Simulation summary

With DFT-r2SCAN, we obtain for an O atom (bonded to 3 In; 3.32 Å from the defect) at an O vacancy (charge 0; the missing O was bonded to 4 In; nearest metals In at 2.0 Å, In at 2.1 Å, In at 2.5 Å, In at 2.5 Å and Ga at 3.5 Å) in underdense amorphous InGaZnO₄ of density 5.53 g/cm³ (remark: not checked against measurements; a learned potential made the glass; with the core hole its sign may differ) an initial-state O 1s binding-energy shift (relative to its element's mean in the defect-free film) of -0.27 eV and an initial-state O 1s binding-energy shift (relative to the same atom without the defect) of 0.02 eV.